a-In–Ga–Zn–O with cation ratio In:Ga:Zn = 2:1:1, Ga atom (bonded to 4 O; 2.66 Å from the defect) at interstitial H (charge -1; as a hydroxyl; nearest metals Ga at 2.4 Å, Ga at 2.7 Å, In at 2.7 Å, Ga at 2.8 Å and Ga at 3.1 Å) by DFT-r2SCAN (remark: such values missed their lab check; a learned potential made the glass; the structure isn't a minimum in HSE06; it may ionize in a larger cell; metals trap two of the electrons, and in HSE06 such forms are almost never as stable as charge +1) => quadrupole coupling C_Q of ⁷¹Ga 8.3 MHz, field-gradient asymmetry η 0.63
reaction Ru(C2H5)Cp(CO)2* → Ru(C2H5)Cp(CO)* + CO* on Ru(10-11) by r2SCAN+rVV10//rev-vdW-DF2 (remark: this method puts whole depositions too far uphill; a bond is so stretched that an adsorbate may be little more than its pieces) => reaction energy (each species adsorbed separately) -1.55 eV
0.25 ML O(fcc)/Ir(111)-(2×2), surface O atom (bonded to Ir, and to C of the adsorbate; 0.8 Å above the adsorbate-free surface's top heavy atom) beside reacted dicobalt hexacarbonyl tert-butylacetylene (split into C10H10Co2O4 (on Ir), CO (on Ir and O) and CO2 (with O from the slab, with no bond to the surface)), coverage 0.98 per nm² by RPBE ΔSCF on r2SCAN+rVV10 geometries (remark: its lab check passed, but had no case like this; other products may be lower) => core-level O 1s binding energy (from the Fermi level, calibrated to one measured line) 530.31 eV
isolated neutral As–Rb atom pair, lowest electronic state found, relative to the separate atoms by scalar-relativistic ωB97M-V (remark: not checked against measurements) => interaction energy (2.2 Å apart) 1.363 eV, interaction energy (2.4 Å apart) 0.256 eV, interaction energy (2.6 Å apart) -0.545 eV, interaction energy (2.8 Å apart) -0.941 eV
bixbyite In2O3 (Ia-3), Ag migration by the interstitial mechanism, path: the lowest for long-range travel, charge +1 by DFT-PBEsol (remark: not checked against measurements) => lowest principal value of the saddle's elastic dipole less the ground state's orientation average (positive if it expands the crystal) 0.2 eV, middle principal value of the saddle's elastic dipole less the ground state's orientation average (positive if it expands the crystal) 5.5 eV, highest principal value of the saddle's elastic dipole less the ground state's orientation average (positive if it expands the crystal) 6.2 eV
tetragonal (P42/nmc) HfO2 with Tm on 12.5% of the cation sites and compensating vacancies on 3.12% of the O sites, stress-free, one quasi-random Hf28Tm4O62 cell by DFT-HSE06 (remark: not checked against measurements; the tetragonal cell is distorted, and is tetragonal only on average; nearer to cubic than to tetragonal; 4f levels left out) => computed band gap (counting any defect levels) 6.0 eV
amorphous oxide of In and Zn in the atomic ratio 1:5, Zn atom (bonded to 3 O and 1 H; to 4 O without the defect; 1.84 Å from the defect) at an O vacancy holding one H (charge +1; as H on metal; the missing O was bonded to 1 In and 3 Zn; nearest metals Zn at 1.9 Å, Zn at 2.0 Å, In at 2.4 Å, Zn at 2.8 Å and Zn at 3.1 Å) by DFT-r2SCAN (remark: such values missed their lab check; a learned potential made the glass; the sign means little, as η is near 1) => quadrupole coupling C_Q of ⁶⁷Zn -28.1 MHz, field-gradient asymmetry η 0.97
CH3NH* → CH3* + NH* on Mo(321) by rev-vdW-DF2 (remark: this method missed its lab check) => activation barrier from the adsorbed reactant 1.50 eV
the gas-phase silylation Cu(P(CH3)3)(acac) + SiH4 → Cu(P(CH3)3)(SiH3) + Hacac, Hacac: acetylacetone (enol), acac: acetylacetonate by transition-state theory with Eckart tunneling on PBE0-D3(BJ)//ωB97X-D3(BJ) (remark: not checked against measurements) => log10 of the rate constant in cm³ molecule⁻¹ s⁻¹ (100 °C, high-pressure limit) -26.0, log10 of the rate constant in cm³ molecule⁻¹ s⁻¹ (200 °C, high-pressure limit) -23.4, log10 of the rate constant in cm³ molecule⁻¹ s⁻¹ (300 °C, high-pressure limit) -21.6, log10 of the rate constant in cm³ molecule⁻¹ s⁻¹ (400 °C, high-pressure limit) -20.3
glassy Ga2O3, O atom (bonded to 3 Ga; 2.79 Å from the defect) at interstitial H (charge -1; as a hydroxyl; nearest metals Ga at 2.5 Å, Ga at 2.5 Å, Ga at 2.6 Å, Ga at 2.7 Å and Ga at 2.7 Å) by DFT-r2SCAN (remark: such values missed their lab check; a learned potential made the glass; metals trap two of the electrons, and in HSE06 such forms are almost never as stable as charge +1; includes a lasting rearrangement of the glass) => quadrupole coupling C_Q of ¹⁷O 5.30 MHz, field-gradient asymmetry η 0.24
supported Ag_5 cluster on bare TiN(111), Ti-terminated, lowest flat-lying form by DFT-PBEsol (remark: the slab's magnetism may be an artefact) => shortest Ag-Ag distance within the cluster 2.91 Å, shortest distance to a surface Ti atom 2.72 Å, net Bader charge on the cluster -2.75 e, net Hirshfeld spin moment on the cluster 0.0 μB, adhesion energy against the free cluster frozen in this shape (positive if bound) 10.49 eV
amorphous SiO2 with 4.1 OH per nm², MoCl5 adsorbed on a full inhibitor layer of (3-aminopropyl)triethoxysilane (bound by APTES + H* → SiC7H18NO2* + C2H6O; 1.4 per nm²), less one molecule per cell,, 1.45 nm² cell by transition-state theory on HSE06-D3(BJ)//r2SCAN+rVV10 (remark: not checked against measurements; one patch of a glass that a learned potential made; the slab has a lower form; with estimated vibrations) => Arrhenius activation energy of molecular desorption (400 °C) 1.51 eV, log10 of the rate constant of molecular desorption in s⁻¹ (250 °C) 3.4, log10 of the rate constant of molecular desorption in s⁻¹ (400 °C) 6.7, log10 of the rate constant of molecular desorption in s⁻¹ (550 °C) 8.7